Computed values

When a Si-on-Hf substitution in orthorhombic ordered Hf0.5Zr0.5O2 (Cmmm, No. 65) is calculated with r²SCAN with HSE06 band edges + a polaron self-interaction correction, the no-phonon line energy for electron trapping by the defect in charge state +1 is 4.40 eV, the lattice relaxation energy for electron capture by the +1 charge state is 1.24 eV, the mean phonon energy Eph for capture of an electron by the +1 charge state is 56 meV, the lower-bound estimate of the Huang–Rhys parameter S for electron trapping in charge state +1 is 22.0, the classical activation energy for non-radiative electron capture by a centre of charge +1 is 2.01 eV and the 300 K emission peak width (FWHM) for capture of a CBM electron by the +1 charge state is 0.70 eV. When a substitutional Se dopant in cubic C (Fd-3m, No. 227) is calculated with DD-RSH-CAM, the no-phonon line energy for hole trapping by the defect in charge state +1 is 3.07 eV, the dFC (hole capture, initial charge state +1) is 0.66 eV, the ⟨ħω⟩ (h⁺ capture, initial q = +1) is 91 meV, the S (Huang–Rhys, lower bound) for h⁺ capture at q = +1 is 7.2, the crossing-point barrier for nonradiative multiphonon hole capture by the center in charge state +1 is 2.21 eV and the emission maximum assuming radiative hole capture by a center of charge +1 is 2.41 eV. We ran hybrid DFT (HSE06) on C at an interstitial site in ZB GaAs (remark: a lower state may be missing; this method missed its lab check on levels) and found that its no-phonon line energy for electron trapping by the defect in charge state +1 is 0.80 eV and its lattice relaxation energy for electron capture by the +1 charge state is 0.77 eV. We ran hybrid DFT (HSE06) on Ru at an interstitial site in orthorhombic Ta3N5 (Cmcm, No. 63) (remark: a lower state may be missing; this method missed its lab check on levels) and found that its no-phonon line energy for hole trapping by the defect in charge state +1 is 1.30 eV and its dFC (hole capture, initial charge state +1) is 0.95 eV. We ran DD-RSH-CAM on interstitial Ru in CuAu-ordered GaAlAs2 (P-4m2) (an ordered alloy) (remark: a lower state may be missing; this method missed its lab check on levels) and found that its no-phonon line energy for electron trapping by the defect in charge state +1 is 1.33 eV, its lattice relaxation energy for electron capture by the +1 charge state is 0.23 eV, its mean phonon energy Eph for capture of an electron by the +1 charge state is 24 meV, its lower-bound estimate of the Huang–Rhys parameter S for electron trapping in charge state +1 is 9.2, its classical activation energy for non-radiative electron capture by a centre of charge +1 is 1.34 eV and its vertical emission energy for radiative electron capture by the +1 state is 1.10 eV. We ran r²SCAN with HSE06 band edges on a P-on-O substitution in o-HfO2 (Pca21, No. 29) (site 4a, local environment Hf: 3, O: 1, mean bond length at the site 2.21 Å) (remark: a charge may not be stable; this method missed its lab check on levels) and found that its no-phonon line energy for hole trapping by the defect in charge state -1 is 3.27 eV, its dFC (hole capture, initial charge state -1) is 0.93 eV, its ⟨ħω⟩ (h⁺ capture, initial q = -1) is 57 meV, its S (Huang–Rhys, lower bound) for h⁺ capture at q = -1 is 16.4, its crossing-point barrier for nonradiative multiphonon hole capture by the center in charge state -1 is 1.48 eV and its emission bandwidth at room temperature for hole capture by a center of charge -1 is 0.60 eV. We ran hybrid DFT (HSE06) on a Rh-on-Ga substitution in alpha-GaN and found that its no-phonon line energy for electron trapping by the defect in charge state +1 is 1.76 eV, its lattice relaxation energy for electron capture by the +1 charge state is 0.61 eV, its mean phonon energy Eph for capture of an electron by the +1 charge state is 79 meV, its lower-bound estimate of the Huang–Rhys parameter S for electron trapping in charge state +1 is 7.7, its classical activation energy for non-radiative electron capture by a centre of charge +1 is 0.55 eV and its vertical emission energy for radiative electron capture by the +1 state is 1.15 eV. When a La-on-Ge substitution in cristobalite-like GeSe2 (I-42d, No. 122) is calculated with DD-RSH-CAM (remark: a charge may not be stable; this method missed its lab check on levels), the no-phonon line energy for electron trapping by the defect in charge state 0 is 1.85 eV, the lattice relaxation energy for electron capture by the 0 charge state is 0.87 eV, the mean phonon energy Eph for capture of an electron by the 0 charge state is 17 meV, the lower-bound estimate of the Huang–Rhys parameter S for electron trapping in charge state 0 is 51.7, the classical activation energy for non-radiative electron capture by a centre of charge 0 is 0.27 eV and the vertical emission energy for radiative electron capture by the 0 state is 0.98 eV. We ran r²SCAN with HSE06 band edges on Zn at an interstitial site in w-AlN (remark: a lower state may be missing) and found that its no-phonon line energy for hole trapping by the defect in charge state 0 is 3.87 eV, its dFC (hole capture, initial charge state 0) is 1.03 eV, its ⟨ħω⟩ (h⁺ capture, initial q = 0) is 72 meV, its S (Huang–Rhys, lower bound) for h⁺ capture at q = 0 is 14.3, its crossing-point barrier for nonradiative multiphonon hole capture by the center in charge state 0 is 1.95 eV and its emission bandwidth at room temperature for hole capture by a center of charge 0 is 0.68 eV. When a Ru-on-Al substitution in monoclinic YAl3N4 (Cm, No. 8) (chemically ordered alloy, 2a site, 4 N neighbors, mean bond length 1.95 Å) is calculated with hybrid DFT (HSE06), the no-phonon line energy for hole trapping by the defect in charge state 0 is 1.92 eV, the dFC (hole capture, initial charge state 0) is 0.73 eV, the ⟨ħω⟩ (h⁺ capture, initial q = 0) is 67 meV, the S (Huang–Rhys, lower bound) for h⁺ capture at q = 0 is 11.0, the crossing-point barrier for nonradiative multiphonon hole capture by the center in charge state 0 is 0.48 eV and the emission maximum assuming radiative hole capture by a center of charge 0 is 1.19 eV. We ran DD-RSH-CAM on Ti on Si's site in GeSi3 (P-4m2) (an ordered alloy, on the 2g site with 2 Si + 2 Ge neighbours at a mean 2.38 Å) (remark: this method missed its lab check on levels) and found that its no-phonon line energy for hole trapping by the defect in charge state -1 is 0.70 eV, its dFC (hole capture, initial charge state -1) is 0.05 eV, its emission maximum assuming radiative hole capture by a center of charge -1 is 0.65 eV and its emission bandwidth at room temperature for hole capture by a center of charge -1 is 0.12 eV. We ran hybrid DFT (HSE06) on a W-on-C substitution in 4H-SiC (substitutional site 2b, coordination number 4 with Si ligands, mean bond length at the site 1.88 Å) and found that its no-phonon line energy for hole trapping by the defect in charge state 0 is 1.75 eV, its dFC (hole capture, initial charge state 0) is 0.24 eV, its ⟨ħω⟩ (h⁺ capture, initial q = 0) is 88 meV, its S (Huang–Rhys, lower bound) for h⁺ capture at q = 0 is 2.7, its crossing-point barrier for nonradiative multiphonon hole capture by the center in charge state 0 is 2.40 eV and its emission maximum assuming radiative hole capture by a center of charge 0 is 1.51 eV. When an As-on-O substitution in rutile GeO2 is calculated with DD-RSH-CAM (remark: this method missed its lab check on levels), the no-phonon line energy for hole trapping by the defect in charge state -1 is 4.54 eV, the dFC (hole capture, initial charge state -1) is 1.04 eV, the ⟨ħω⟩ (h⁺ capture, initial q = -1) is 65 meV, the S (Huang–Rhys, lower bound) for h⁺ capture at q = -1 is 16.1, the crossing-point barrier for nonradiative multiphonon hole capture by the center in charge state -1 is 2.94 eV and the emission maximum assuming radiative hole capture by a center of charge -1 is 3.50 eV. When a Cu-on-W substitution in 2H-WSe2 is calculated with hybrid DFT (HSE06) (remark: this method missed its lab check on levels), the no-phonon line energy for electron trapping by the defect in charge state 0 is 0.96 eV, the lattice relaxation energy for electron capture by the 0 charge state is 0.07 eV, the vertical emission energy for radiative electron capture by the 0 state is 0.89 eV and the 300 K emission peak width (FWHM) for capture of a CBM electron by the 0 charge state is 0.14 eV. When a Sb-on-La substitution in rhombohedral perovskite LaAlO3 is calculated with r²SCAN with HSE06 band edges, the no-phonon line energy for electron trapping by the defect in charge state +2 is 3.73 eV, the lattice relaxation energy for electron capture by the +2 charge state is 1.74 eV, the mean phonon energy Eph for capture of an electron by the +2 charge state is 58 meV, the lower-bound estimate of the Huang–Rhys parameter S for electron trapping in charge state +2 is 30.1, the classical activation energy for non-radiative electron capture by a centre of charge +2 is 0.56 eV and the 300 K emission peak width (FWHM) for capture of a CBM electron by the +2 charge state is 0.83 eV. When Ta on Al's site in Al7BN8 (Cm) (an ordered alloy, on the 4b site with 4 N neighbours at a mean 1.90 Å) is calculated with hybrid DFT (HSE06), the no-phonon line energy for hole trapping by the defect in charge state +1 is 3.20 eV, the dFC (hole capture, initial charge state +1) is 1.29 eV, the ⟨ħω⟩ (h⁺ capture, initial q = +1) is 70 meV, the S (Huang–Rhys, lower bound) for h⁺ capture at q = +1 is 18.4, the crossing-point barrier for nonradiative multiphonon hole capture by the center in charge state +1 is 0.71 eV and the emission maximum assuming radiative hole capture by a center of charge +1 is 1.91 eV. When Cl at an interstitial site in m-ZrO2 is calculated with r²SCAN with HSE06 band edges (remark: a lower state may be missing; a charge may not be stable), the no-phonon line energy for electron trapping by the defect in charge state 0 is 3.32 eV, the lattice relaxation energy for electron capture by the 0 charge state is 1.43 eV, the mean phonon energy Eph for capture of an electron by the 0 charge state is 49 meV, the lower-bound estimate of the Huang–Rhys parameter S for electron trapping in charge state 0 is 29.0, the classical activation energy for non-radiative electron capture by a centre of charge 0 is 0.62 eV and the 300 K emission peak width (FWHM) for capture of a CBM electron by the 0 charge state is 0.73 eV. When a F-on-O substitution in rhombohedral BaTiO3 is calculated with DD-RSH-CAM (remark: this method missed its lab check on levels), the no-phonon line energy for hole trapping by the defect in charge state 0 is 3.87 eV, the dFC (hole capture, initial charge state 0) is 1.45 eV, the ⟨ħω⟩ (h⁺ capture, initial q = 0) is 77 meV, the S (Huang–Rhys, lower bound) for h⁺ capture at q = 0 is 19.0, the crossing-point barrier for nonradiative multiphonon hole capture by the center in charge state 0 is 1.01 eV and the emission maximum assuming radiative hole capture by a center of charge 0 is 2.42 eV. When C on Dy's site in Dy2O3 (Ia-3) (on the 24d site with 6 O neighbours at a mean 2.28 Å) is calculated with r²SCAN with HSE06 band edges (remark: a charge may not be stable; this method missed its lab check on levels), the no-phonon line energy for hole trapping by the defect in charge state -2 is 5.03 eV, the dFC (hole capture, initial charge state -2) is 1.31 eV, the ⟨ħω⟩ (h⁺ capture, initial q = -2) is 87 meV, the S (Huang–Rhys, lower bound) for h⁺ capture at q = -2 is 15.0, the crossing-point barrier for nonradiative multiphonon hole capture by the center in charge state -2 is 2.64 eV and the emission bandwidth at room temperature for hole capture by a center of charge -2 is 0.82 eV. When a Ca-on-Y substitution in cubic Y2O3 (Ia-3, No. 206) (Wyckoff 8a site, 6-fold coordinated by O, mean neighbour distance 2.28 Å) is calculated with r²SCAN with HSE06 band edges + a polaron self-interaction correction (remark: this method missed its lab check on levels), the no-phonon line energy for electron trapping by the defect in charge state 0 is 4.65 eV, the lattice relaxation energy for electron capture by the 0 charge state is 1.04 eV, the mean phonon energy Eph for capture of an electron by the 0 charge state is 49 meV, the lower-bound estimate of the Huang–Rhys parameter S for electron trapping in charge state 0 is 21.3, the classical activation energy for non-radiative electron capture by a centre of charge 0 is 3.11 eV and the 300 K emission peak width (FWHM) for capture of a CBM electron by the 0 charge state is 0.62 eV. When a Ga-on-Li substitution in rhombohedral LiNbO3 (R3c, No. 161) is calculated with hybrid DFT (HSE06), the no-phonon line energy for hole trapping by the defect in charge state +1 is 4.59 eV, the dFC (hole capture, initial charge state +1) is 0.69 eV, the ⟨ħω⟩ (h⁺ capture, initial q = +1) is 87 meV, the S (Huang–Rhys, lower bound) for h⁺ capture at q = +1 is 8.0, the crossing-point barrier for nonradiative multiphonon hole capture by the center in charge state +1 is 5.49 eV and the emission maximum assuming radiative hole capture by a center of charge +1 is 3.90 eV. We ran r²SCAN with HSE06 band edges on interstitial Cu in tetragonal PbTiO3 (P4mm) (remark: a lower state may be missing) and found that its no-phonon line energy for hole trapping by the defect in charge state +1 is 1.64 eV, its dFC (hole capture, initial charge state +1) is 1.09 eV, its ⟨ħω⟩ (h⁺ capture, initial q = +1) is 41 meV and its crossing-point barrier for nonradiative multiphonon hole capture by the center in charge state +1 is 0.07 eV. When a Ta-on-Zn substitution in zincblende ZnSe (F-43m, No. 216) is calculated with r²SCAN with HSE06 band edges, the no-phonon line energy for electron trapping by the defect in charge state +2 is 1.55 eV, the lattice relaxation energy for electron capture by the +2 charge state is 0.29 eV, the mean phonon energy Eph for capture of an electron by the +2 charge state is 24 meV, the lower-bound estimate of the Huang–Rhys parameter S for electron trapping in charge state +2 is 11.8, the classical activation energy for non-radiative electron capture by a centre of charge +2 is 1.41 eV and the 300 K emission peak width (FWHM) for capture of a CBM electron by the +2 charge state is 0.30 eV. When interstitial Ti in α-Ga2O3 (R-3c) is calculated with DD-RSH-CAM (remark: a lower state may be missing; the guest may have taken a host atom's site; this method missed its lab check on levels), the no-phonon line energy for hole trapping by the defect in charge state +3 is 4.18 eV, the dFC (hole capture, initial charge state +3) is 1.98 eV, the emission maximum assuming radiative hole capture by a center of charge +3 is 2.20 eV and the emission bandwidth at room temperature for hole capture by a center of charge +3 is 0.88 eV. We ran r²SCAN with HSE06 band edges on Mo at an interstitial site in diamond-cubic Ge (remark: an unsure finite-size correction; a lower state may be missing; this method missed its lab check on levels) and found that its no-phonon line energy for electron trapping by the defect in charge state +1 is 0.39 eV, its lattice relaxation energy for electron capture by the +1 charge state is 0.08 eV, its mean phonon energy Eph for capture of an electron by the +1 charge state is 21 meV, its lower-bound estimate of the Huang–Rhys parameter S for electron trapping in charge state +1 is 3.8, its classical activation energy for non-radiative electron capture by a centre of charge +1 is 0.29 eV and its 300 K emission peak width (FWHM) for capture of a CBM electron by the +1 charge state is 0.16 eV. We ran DD-RSH-CAM on a Hf-on-Mo substitution in 2H-MoSe2 (P63/mmc, No. 194) and found that its no-phonon line energy for electron trapping by the defect in charge state -1 is 0.69 eV, its lattice relaxation energy for electron capture by the -1 charge state is 0.02 eV, its vertical emission energy for radiative electron capture by the -1 state is 0.68 eV and its 300 K emission peak width (FWHM) for capture of a CBM electron by the -1 charge state is 0.07 eV. When a Cu-on-In substitution in cubic ordered In0.75Al0.25As (P-43m, No. 215) (chemically ordered alloy) is calculated with r²SCAN+rVV10 with HSE06 band edges (remark: this method missed its lab check on levels), the no-phonon line energy for hole trapping by the defect in charge state -2 is 0.73 eV, the dFC (hole capture, initial charge state -2) is 0.10 eV and the emission bandwidth at room temperature for hole capture by a center of charge -2 is 0.17 eV. We ran hybrid DFT (HSE06) on Cr at an interstitial site in orthorhombic GeSe (remark: a lower state may be missing; this method missed its lab check on levels) and found that its no-phonon line energy for electron trapping by the defect in charge state +2 is 0.77 eV. When W at an interstitial site in anatase TiO2 is calculated with r²SCAN with HSE06 band edges (remark: a lower state may be missing; an unsure finite-size correction; a charge may not be stable), the no-phonon line energy for hole trapping by the defect in charge state +5 is 2.49 eV, the dFC (hole capture, initial charge state +5) is 1.22 eV, the ⟨ħω⟩ (h⁺ capture, initial q = +5) is 59 meV, the crossing-point barrier for nonradiative multiphonon hole capture by the center in charge state +5 is 0.33 eV and the emission bandwidth at room temperature for hole capture by a center of charge +5 is 0.70 eV. When B on Ca's site in CaF2 (Fm-3m) is calculated with r²SCAN with HSE06 band edges (remark: this method missed its lab check on levels), the no-phonon line energy for hole trapping by the defect in charge state -2 is 8.31 eV, the dFC (hole capture, initial charge state -2) is 1.73 eV, the ⟨ħω⟩ (h⁺ capture, initial q = -2) is 80 meV, the S (Huang–Rhys, lower bound) for h⁺ capture at q = -2 is 21.6, the crossing-point barrier for nonradiative multiphonon hole capture by the center in charge state -2 is 6.24 eV and the emission bandwidth at room temperature for hole capture by a center of charge -2 is 0.92 eV. We ran hybrid DFT (HSE06) on Cu on Mg's site in MgO (Fm-3m) (remark: this method missed its lab check on levels) and found that its no-phonon line energy for hole trapping by the defect in charge state -1 is 3.83 eV, its dFC (hole capture, initial charge state -1) is 1.37 eV, its ⟨ħω⟩ (h⁺ capture, initial q = -1) is 69 meV, its S (Huang–Rhys, lower bound) for h⁺ capture at q = -1 is 19.9, its crossing-point barrier for nonradiative multiphonon hole capture by the center in charge state -1 is 1.10 eV and its emission maximum assuming radiative hole capture by a center of charge -1 is 2.46 eV. We ran r²SCAN with HSE06 band edges on a Br-on-N substitution in beta-Si3N4 (2c Wyckoff site, 3 Si neighbors, mean distance 1.73 Å) and found that its no-phonon line energy for hole trapping by the defect in charge state 0 is 3.16 eV, its dFC (hole capture, initial charge state 0) is 1.06 eV, its ⟨ħω⟩ (h⁺ capture, initial q = 0) is 74 meV, its S (Huang–Rhys, lower bound) for h⁺ capture at q = 0 is 14.3, its crossing-point barrier for nonradiative multiphonon hole capture by the center in charge state 0 is 1.04 eV and its emission bandwidth at room temperature for hole capture by a center of charge 0 is 0.70 eV.